DFT results

Mg2MnPt3 (space group Cmmm) by r2SCAN meta-GGA → Mn–Pt nearest-neighbor distance 2.68 Å, Mg–Pt nearest-neighbor distance 2.71 Å
Mn$_{2}$ZnGeO$_{6}$ (space group R3) by r2SCAN+U → Ge–O nearest-neighbor distance 1.86 Å, Mn–O nearest-neighbor distance 1.92 Å, Zn–O nearest-neighbor distance 1.98 Å
ordered Hf$_{2}$In$_{0.5}$Al$_{0.5}$ (space group C2/m) by r2SCAN meta-GGA → Hf–Al nearest-neighbor distance 2.97 Å, Hf–In nearest-neighbor distance 3.04 Å
Zr3GaO (space group Cmcm) by r2SCAN meta-GGA → Zr–O nearest-neighbor distance 2.26 Å, Zr–Ga nearest-neighbor distance 2.77 Å
MnTlRb$_{2}$Cl$_{6}$ (space group P$\bar{1}$) by r2SCAN+U+rVV10 → Mn–Cl nearest-neighbor distance 2.42 Å, Tl–Cl nearest-neighbor distance 2.71 Å, Rb–Cl nearest-neighbor distance 3.27 Å
Li2WO3(TeO3) (space group P21/c) by r2SCAN meta-GGA → W–O nearest-neighbor distance 1.76 Å, Te–O nearest-neighbor distance 1.88 Å, Li–O nearest-neighbor distance 1.92 Å
Ag$_{6}$BaGe$_{2}$ (space group P4/mmm) by r2SCAN meta-GGA → minimum Ge–Ge interatomic distance 2.58 Å, Ag–Ge nearest-neighbor distance 2.69 Å, minimum Ag–Ag interatomic distance 2.85 Å, Ba–Ge nearest-neighbor distance 3.50 Å
FeCr$_{3}$Zr$_{2}$ (space group Amm2) by r2SCAN meta-GGA → Cr–Fe nearest-neighbor distance 2.49 Å, minimum Cr–Cr interatomic distance 2.50 Å, Zr–Fe nearest-neighbor distance 2.90 Å, Zr–Cr nearest-neighbor distance 2.93 Å
CrInLa$_{3}$S$_{7}$ (space group P1) by r2SCAN meta-GGA → In–S nearest-neighbor distance 2.40 Å, Cr–S nearest-neighbor distance 2.46 Å, La–S nearest-neighbor distance 2.88 Å
AuPt$_{2}$Mn (space group P4/mmm) by r2SCAN meta-GGA → Mn–Pt nearest-neighbor distance 2.80 Å, Pt–Au nearest-neighbor distance 2.80 Å
Pd$_{4}$Ba$_{3}$As$_{4}$ (space group Pmmm) by r2SCAN meta-GGA → Pd–As nearest-neighbor distance 2.51 Å, Ba–Pd nearest-neighbor distance 3.36 Å, Ba–As nearest-neighbor distance 3.39 Å
Al$_{4}$ZnIr$_{3}$Ca$_{2}$ (space group P$\bar{4}$m2) by r2SCAN meta-GGA → Ir–Al nearest-neighbor distance 2.50 Å, Zn–Al nearest-neighbor distance 2.51 Å, Ca–Ir nearest-neighbor distance 3.14 Å
SnAu$_{2}$BaSb (space group I$\bar{4}$m2) by r2SCAN+rVV10 → minimum Au–Au interatomic distance 2.73 Å, Au–Sb nearest-neighbor distance 2.84 Å, Au–Sn nearest-neighbor distance 2.84 Å, Ba–Au nearest-neighbor distance 3.63 Å
YbBaI$_{4}$ (space group P2/m) by r2SCAN+rVV10 → Yb–I nearest-neighbor distance 3.10 Å, Ba–I nearest-neighbor distance 3.40 Å
Ag$_{8}$SrTe$_{6}$ (space group R$\bar{3}$) by r2SCAN+rVV10 → Ag–Te nearest-neighbor distance 2.76 Å, Sr–Te nearest-neighbor distance 3.27 Å
LaGdTl6 (space group P4/mmm) by r2SCAN meta-GGA → Gd–Tl nearest-neighbor distance 3.36 Å, minimum Tl–Tl interatomic distance 3.36 Å, La–Tl nearest-neighbor distance 3.40 Å
OsLiO$_{4}$ (space group P2/c) by r2SCAN meta-GGA → Os–O nearest-neighbor distance 1.75 Å, Li–O nearest-neighbor distance 2.10 Å
C$_{8}$H$_{12}$CdN$_{8}$O$_{4}$ (space group P2$_{1}$/c) by r2SCAN+rVV10 → O–H nearest-neighbor distance 0.97 Å, C–H nearest-neighbor distance 1.08 Å, minimum N–N interatomic distance 1.31 Å, C–N nearest-neighbor distance 1.34 Å, minimum C–C interatomic distance 1.38 Å, Cd–N nearest-neighbor distance 2.31 Å
Rh$_{2}$MgGe (space group Fm$\bar{3}$m) by r2SCAN meta-GGA → Mg–Rh nearest-neighbor distance 2.62 Å, Rh–Ge nearest-neighbor distance 2.62 Å
CuPtTeO6 (space group C2/c) by r2SCAN meta-GGA → Te–O nearest-neighbor distance 1.93 Å, Pt–O nearest-neighbor distance 1.98 Å, Cu–O nearest-neighbor distance 2.00 Å
C$_{12}$H$_{10}$N$_{2}$O$_{3}$ (space group P$\bar{1}$) by r2SCAN+rVV10 → C–H nearest-neighbor distance 1.08 Å, C–O nearest-neighbor distance 1.23 Å, O–N nearest-neighbor distance 1.23 Å, C–N nearest-neighbor distance 1.35 Å, minimum C–C interatomic distance 1.38 Å
Ni$_{8}$Si$_{2}$P (space group C2/m) by r2SCAN meta-GGA → Ni–P nearest-neighbor distance 2.16 Å, Ni–Si nearest-neighbor distance 2.24 Å
BiNaB$_{2}$O$_{5}$ (space group C2) by r2SCAN meta-GGA → B–O nearest-neighbor distance 1.37 Å, Bi–O nearest-neighbor distance 2.20 Å, Na–O nearest-neighbor distance 2.26 Å
PbNa$_{2}$I$_{4}$ (space group Cmmm) by r2SCAN+rVV10 → Na–I nearest-neighbor distance 3.19 Å, Pb–I nearest-neighbor distance 3.23 Å